Calculated properties

sapphire (Al₂O₃), C on the O site, net spin 2 μB at charge 0 and 1 μB at charge -1 | HSE | mass-weighted displacement ΔQ between the charge states (0/-1) 1.50 amu^½ Å | largest displacement of an atom between the charge states (0/-1) 0.11 Å
wz-Al₀.₆₇Sc₀.₃₃N:Ca,Hf with 4.17% Ca and 4.17% Hf as percentages of all cation sites, stress-free, one quasi-random Al28Sc16Hf2Ca2N48 cell | r²SCAN (remark: not checked against measurements) | lattice constant a 3.316 Å | lattice constant c 5.037 Å
InAs (F-43m), under a constant hydrostatic tension of 2 GPa, in shear on (111) along [11-2], other stresses relaxed, stress and strain counted from the hydrostatic state | r²SCAN (remark: not checked against measurements) | ideal shear strength (first peak of the true stress) 4.20 GPa | engineering shear strain at the peak stress 38.5 %
bare GaSb(110), reaction H2O(g) → OH* + H* (dissociative adsorption; OH goes to the Ga atom and H to the Sb atom) at two bonded surface atoms (bare Ga and bare Sb), 1.58 nm² cell | r2SCAN+rVV10 (remark: this method missed its lab check on barriers) | activation barrier (from the adsorbed state) 1.53 eV | transition-state energy (relative to the separated reactants) 0.70 eV | reverse barrier 0.73 eV
gas-phase reaction Si(OCH₃)₄ + CH₃CH₂OH → Si(OCH₂CH₃)(OCH₃)₃ + CH₃OH | ωB97X-D3(BJ) | reaction entropy at 298 K and 1 bar 0.0 J/(mol K) | zero-point contribution to the reaction enthalpy 0.2 kJ/mol
reactant complex of the gas-phase oxidative addition Rh(acac) + SiHCl3 → RhH(SiCl3)(acac), triplet; acac: acetylacetonate | ωB97X-D3(BJ) | Si-H distance (bond that the reaction breaks) 1.46 Å | Si-H Mayer bond order (bond that the reaction breaks) 0.95 | Rh-Si distance (bond that the reaction forms) 2.31 Å | Rh-Si Mayer bond order (bond that the reaction forms) 0.71 | Rh-H distance (bond that the reaction forms) 3.28 Å | Rh-H Mayer bond order (bond that the reaction forms) 0.00
Si-terminated NbSi₂(101̄2) with one Nb atom 3.3 Å below the surface replaced by Rh | BEEF-vdW on rescaled rev-vdW-DF2 geometries (remark: the same calculation in rev-vdW-DF2 missed its lab check on pure metals) | substitution energy (Rh taken from solid Rh, Nb returned to solid Nb) 0.53 eV | segregation energy (from the like site 4.1 Å deep, negative if this site is favored) -0.33 eV
product complex of the gas-phase abstraction Cu(dmap)2 + OH → Cu(CH3N(CH3)CH2C(CH3)O)(dmap) + H2O, singlet; dmap: 1-dimethylamino-2-propoxide | ωB97M-V//ωB97X-D3(BJ) (remark: not checked against measurements) | enthalpy at 298 K relative to the separated reactants -280.7 kJ/mol
amorphous In-Ga-O with In:Ga = 1:5, Ga atom (bonded to 4 O; 3.68 Å from the defect) at an O vacancy holding two H (charge 0; as two H on metals; the missing O was bonded to 3 Ga; nearest metals Ga at 1.9 Å, Ga at 1.9 Å, Ga at 2.1 Å, Ga at 3.1 Å and Ga at 3.6 Å) | HSE06 on r2SCAN geometries (remark: such values missed their lab check; a learned potential made the glass) | quadrupole coupling C_Q of ⁷¹Ga 29.1 MHz
AlCV₂ (P6₃/mmc), Os diffusing interstitially | r²SCAN | magnetic moment of Os (at the transition state) 0 μB | relaxation volume (at the transition state) 19.6 Å³ | shortest Os-Al distance (at the transition state) 2.21 Å | shortest Os-V distance (at the transition state) 2.56 Å
Nb (Im3̄m), Cd solute | RPBE on r2SCAN geometries (remark: the same calculation in r2SCAN missed its lab check on differences between solutes) | equilibrium activation energy of diffusion by vacancies, from its most stable site 3.04 eV
rock-salt PbSe (Fm3̄m), Sn on the Se site | r2SCAN+rVV10 | Bader charge of the Sn atom (defect charge +4) 0.73 e | Bader charge of the Sn atom (defect charge 0) -0.30 e | Bader charge of the Sn atom (defect charge -1) -0.50 e | Bader charge of the Sn atom (defect charge -2) -0.63 e